FeCoNi2B4 in Pm, Mn substituting for Fe, 1 in 4 by PBE → DOS near E_F (about ±0.4 eV) 0.410 states/eV per atom
(110) B3 titanium carbide surface, t_film = 5.0 Å by LAK → electron affinity χ 3.47 eV